First-principles data

We ran DD-PBE0 on H₂ as a molecular interstitial in an amorphous oxide with cation composition In:Ga = 2:1 (remark: a learned potential made the glass; not checked against measurements) and found that its std. dev. among sites neighboring voids of the lowest single-hop activation barrier from H₂ to one metal-coordinated H plus a hydroxyl (charge 0) is 0.25 eV and its standard deviation of the lowest single-hop H₂ migration barrier over void-adjacent sites in charge state 0 is 0.37 eV. We ran DD-r2SCAN on Os on Si's site in β-Si3N4 (space group P63/m) (net spin 0 μB at charge 0 and 1 μB at charge -1) and found that its ΔQ (0/-1) is 2.09 amu^½ Å and its ΔR_max between charge states 0 and -1 is 0.15 Å.